Si dangling-bond defect (nearest neighbors: two O, one Si) near the Si0.75Ge0.25(110)/SiO2 interface with the Si0.75Ge0.25 epitaxially strained to Si, 1.4 Å into the amorphous SiO2 from interface 1, total charge 0, reaction: Si• + H2 → Si-H + H; LC-ωPBE (remark: one path at one site in one model; the released atom ends up bonded, not free; the same calculation in HSE06 missed its lab check); ΔE_IS vs. DB⁰ + H2(g): 0.16 eV; transition-state energy relative to the isolated neutral dangling bond and gas-phase H2: 0.96 eV; relative energy of the final state (zero: separated neutral dangling bond and H2 gas molecule): 0.25 eV; reaction energy from isolated reactants to isolated products: 0.62 eV
threefold-coordinated Si atom with one dangling bond and three N neighbours, near the interface between Si3N4 and the polar faces of GaN, 5.1 Å into the amorphous Si3N4 from interface 2, the N face, (000-1), of GaN against Si3N4, total charge 0, reaction: Si• + H2 → Si-H + H; HISS (remark: one path at one site in one model; not checked against measurements); ΔE_IS vs. DB⁰ + H2(g): 0.36 eV; transition-state energy relative to the isolated neutral dangling bond and gas-phase H2: 0.81 eV; relative energy of the final state (zero: separated neutral dangling bond and H2 gas molecule): 0.60 eV; reaction energy from isolated reactants to isolated products: 0.43 eV
silicon dangling bond back-bonded to three silicon atoms near the interface of SiO2 with Si(001), 0.7 Å into the Si from interface 2, total charge 0, reaction: Si• + H2 → Si-H + H; HISS (remark: one path at one site in one model; the released atom ends up bonded, not free; an end point may not be fully relaxed; the same calculation in HSE06 missed its lab check); ΔE_IS vs. DB⁰ + H2(g): 0.02 eV; reaction energy from isolated reactants to isolated products: 1.04 eV
threefold-coordinated In atom (two As neighbors, one O neighbor, one dangling bond) near the HfO2/In-terminated InAs(001) interface, 0.3 Å into the InAs from interface 1, the upper cation-terminated (001) face of InAs against HfO2, total charge 0, reaction: In• + H2 → In-H + H; hybrid DFT (HSE06) (remark: one path at one site in one model; the released atom ends up bonded, not free; not checked against measurements); ΔE_IS vs. DB⁰ + H2(g): 0.23 eV; transition-state energy relative to the isolated neutral dangling bond and gas-phase H2: 1.66 eV; relative energy of the final state (zero: separated neutral dangling bond and H2 gas molecule): 1.42 eV; reaction energy from isolated reactants to isolated products: 1.95 eV
dangling bond on Si back-bonded to one Ge, one O and one Si near the interface between SiO2 and Si0.5Ge0.5(001) strained to the Si lattice, 0.7 Å into the Si0.5Ge0.5 from interface 2, total charge 0, reaction: Si• + H2 → Si-H + H; r2SCAN+rVV10 (remark: one path at one site in one model; the released atom ends up bonded, not free; the same calculation in HSE06 missed its lab check); ΔE_IS vs. DB⁰ + H2(g): 0.42 eV; transition-state energy relative to the isolated neutral dangling bond and gas-phase H2: 0.82 eV; reaction energy from isolated reactants to isolated products: 1.29 eV
Si4O5N2 on Si(001), Si dangling bond (backed by three Si, a centre of the Pb family) near the interface, 0.9 Å into the Si from interface 1, total charge 0, reaction: Si• + H2 → Si-H + H; r2SCAN+rVV10 (remark: one path at one site in one model; the released atom ends up bonded, not free; the reactants have a lower arrangement; the same calculation in HSE06 missed its lab check); ΔE_IS vs. DB⁰ + H2(g): 0.61 eV
an N dangling bond (backed by three Ga) near the interface of Al2O3 on GaN(0001), 1.0 Å into the GaN from interface 2, the N face, (000-1), of GaN against Al2O3, total charge 0, reaction: N• + H2 → N-H + H; r2SCAN+rVV10 (remark: one path at one site in one model; the start is hardly a minimum; not checked against measurements); ΔE_IS vs. DB⁰ + H2(g): 0.35 eV
C dangling bond back-bonded to three Si atoms near the interface of SiO2 on the polar faces of 4H-SiC (model 4), 0.8 Å into the 4H-SiC from interface 2, the C face, (000-1), of 4H-SiC against SiO2, total charge 0, reaction: C• + H2 → C-H + H; LC-ωPBE (remark: one path at one site in one model; the same calculation in HSE06 missed its lab check); ΔE_IS vs. DB⁰ + H2(g): 0.72 eV; transition-state energy relative to the isolated neutral dangling bond and gas-phase H2: 0.88 eV; reaction energy from isolated reactants to isolated products: 0.06 eV
an N dangling bond (backed by two Si) near the interface of Si3N4 on the polar faces of Al0.25Ga0.75N, 3.3 Å into the amorphous Si3N4 from interface 2, the N face, (000-1), of Al0.25Ga0.75N against Si3N4, total charge 0, reaction: N• + H2 → N-H + H; hybrid DFT (HSE06) (remark: one path at one site in one model; the released atom ends up bonded, not free; an end point may not be fully relaxed; the reactants have a lower arrangement; not checked against measurements); ΔE_IS vs. DB⁰ + H2(g): 0.59 eV
Si2N2O layer on Si(001), Si dangling bond (backed by three Si, a centre of the Pb family) near the interface, 0.8 Å into the Si from interface 1, total charge 0, reaction: Si• + H2 → Si-H + H; LC-ωPBE (remark: one path at one site in one model; the released atom ends up bonded, not free; an end point may not be fully relaxed; the same calculation in HSE06 missed its lab check); ΔE_IS vs. DB⁰ + H2(g): 0.42 eV; transition-state energy relative to the isolated neutral dangling bond and gas-phase H2: 1.28 eV; reaction energy from isolated reactants to isolated products: 1.16 eV
an N dangling bond (backed by three Ga) near the interface of SiO2 on the polar faces of Al0.25Ga0.75N, 1.0 Å into the Al0.25Ga0.75N from interface 2, the N face, (000-1), of Al0.25Ga0.75N against SiO2, total charge 0, reaction: N• + H2 → N-H + H; r2SCAN+rVV10 (remark: one path at one site in one model; not checked against measurements); ΔE_IS vs. DB⁰ + H2(g): 0.60 eV; transition-state energy relative to the isolated neutral dangling bond and gas-phase H2: 0.97 eV; relative energy of the final state (zero: separated neutral dangling bond and H2 gas molecule): 0.10 eV; reaction energy from isolated reactants to isolated products: 0.06 eV
a Ga dangling bond (backed by three N) near the interface of SiO2 on GaN(1-100), 0.7 Å into the GaN from interface 2, total charge 0, reaction: Ga• + H2 → Ga-H + H; RPBE (remark: one path at one site in one model; not checked against measurements); ΔE_IS vs. DB⁰ + H2(g): 0.38 eV; reaction energy from isolated reactants to isolated products: 1.62 eV